Computed values

Compound, Symmetry, System, Functional, Remark, Result
Pu4S3OF4, "I-42m, tetragonal", -, GGA-PBEsol, -, net magnetic moment 1.7 μB per atom
ScAgTe2, P-3m1, "(11-20) surface, 10.4 Å film", SOGGA, doubtful: it includes the strain energy of another functional's geometry, surface energy 0.6 J/m²